First-principles data

Sc2TiSiO7 [Cm], (010) facet, thickness t = 8.7 Å by PW91 → calculated band gap 3.88 eV